Calculations on Rb3SnSb3 in Cm with r2SCAN+rVV10 yield a DOS(EF) (with SOC) of 0.017 per eV per atom.

With r2SCAN meta-GGA, we obtain for ZnAl2Se2S2 in C2 a conduction-band effective mass of 0.31 m_0.

With r2SCAN meta-GGA, we obtain for AgGeF6 in P-1 an electron mass parallel to the a-axis of 28 m_0.

Calculations on Y6As2P3Te in C2/m with r2SCAN meta-GGA yield a centre of gravity of the occupied P 3p states with respect to the Fermi energy of -2.99 eV, a number of 5s electrons per tellurium atom in filled states of 1.6, a centre of gravity of the occupied Te 5s states with respect to the Fermi energy of -12.43 eV, a number of 5p electrons per tellurium atom in filled states of 4.5 and a centre of gravity of the occupied Te 5p states with respect to the Fermi energy of -4.02 eV.